First-principles data

Formula & System & Theory & Remark & ⁷¹Ga quadrupole coupling C_Q (eQV_zz/h) [MHz] \\
\hline
amorphous InGaZnO4 (cooled at 3 K/ps) & Ga atom (bonded to 4 O; 3.98 Å from the defect) at an O vacancy (charge 0; the missing O was bonded to 3 In; nearest metals In at 1.9 Å, In at 2.0 Å, In at 2.1 Å, Zn at 2.9 Å and Ga at 3.4 Å) & HSE06 on r2SCAN geometries & such values missed their lab check; a learned potential made the glass; the sign means little, as η is near 1 & 16.0 \\